## orthorhombic CaAuZn3(110) surface [Cmcm], 10.2 Å thick film
r2SCAN results
mean density of states in a window of roughly ±0.2 eV centred on EF: 0.430 states/eV per atom

## tetragonal FrLiTe [P4/nmm]
PBEsol results
atomic volume: 34.9 Å3/atom